{"compound": "Sr₄Sn₃O₁₀", "space_group": "I4/mmm", "system": "under biaxial strain of +2.4% in the (100) plane, other dimensions fixed", "method": "DFT (PBEsol)", "calculated smallest direct gap [eV]": 1.796}
{"compound": "MgHg₂ZnTe₄", "space_group": "P4̄m2", "system": "uniaxial ε_[001] = +1%, ε_⊥ = 0", "method": "HSE06 hybrid DFT", "calculated smallest direct gap [eV]": 1.081, "hole mass (harmonic mean over directions) [m_e]": 0.186, "energy relative to the unstrained cell [meV/atom]": 0.559, "uniaxial stress, positive in tension [GPa]": 0.537}
{"compound": "Cd₄Pb₃S₆Se", "space_group": "R3m", "method": "HSE06 hybrid DFT", "calculated smallest direct gap [eV]": 1.848}
{"compound": "BaCaAl₄Se₄Te₄", "space_group": "C222", "system": "under uniaxial strain of -0.75% in the [010] direction", "method": "DFT (PBEsol)", "calculated smallest direct gap [eV]": 2.401}
{"compound": "Pb3MoO6", "space_group": "C2/m", "system": "-2% biaxial strain in the (001) plane", "method": "HSE06 hybrid DFT", "calculated smallest direct gap [eV]": 2.034, "median energy of the optical transitions [eV]": 6.014, "energy relative to the unstrained cell [meV/atom]": 5.894, "mean in-plane stress, positive in tension [GPa]": -2.941}
{"compound": "InSnTe", "space_group": "R3̄m", "method": "revPBE0", "remark": "doubtful", "calculated smallest direct gap [eV]": 0.679}
{"compound": "CsAu₂PO₄", "space_group": "I4̄2m", "method": "HSE06 hybrid DFT", "calculated smallest direct gap [eV]": 2.011}
{"compound": "HfZr₃O₈", "space_group": "P1", "system": "ε_biax = +1.5% in the (001) plane", "method": "r²SCAN+rVV10", "calculated smallest direct gap [eV]": 4.508}